DFT results

triclinic LiPdH₂F₈ (space group P-1) was studied in r2SCAN+rVV10, where its average spin moment per Pd atom including induced moments equals 1 μ_B.
Within r²SCAN, orthorhombic Ca₇Tl₂PbN₂ (space group Cmmm) is found to have a Vzz(Pb) of -5.85 ×10²¹ V/m², a Pb quadrupolar asymmetry parameter ηQ of 0.40, a Vzz(N) of -0.51 ×10²¹ V/m², a N quadrupolar asymmetry parameter ηQ of 0.86, a N NQCC (absolute value) of 0.252 MHz and a max. NQR freq. (N) of 0.243 MHz.
Within r2SCAN+rVV10 shifted to the HSE06 gap, monoclinic MnN₂Cl₂ (space group C2/m) is found to have a static refractive index n(0) of 1.64, an ion-clamped dielectric constant of 2.70, a real refractive index (589 nm) of 1.66, a long-wavelength refractive-index anisotropy of 0.081, an optical anisotropy Δn (589 nm) of 0.083 and a reciprocal dispersive power of 49.
orthorhombic Ta₂Pt (space group Fmmm) was studied in r²SCAN, where its unscreened Drude plasma energy equals 5.77 eV, its lowest of the three principal unscreened plasma energies equals 5.28 eV, its lowest plasmon frequency equals 15.83 eV, its solar absorptivity of the opaque material equals 40 %, its visible light transmittance of a 10 nm film equals 16 % and its spectral width of the hyperbolic regime equals 0.00 eV.